Computed values

Calculations on Co<sub>4</sub>Ni<sub>7</sub>PtH (P4/mmm) with r2SCAN meta-GGA yield a magnetization M of 0.95 μB/atom.
With r2SCAN+U+rVV10, we obtain for BiFe<sub>3</sub>O<sub>6</sub> (P6<sub>3</sub>/mcm) a magnetization M of 0.00 μB/atom.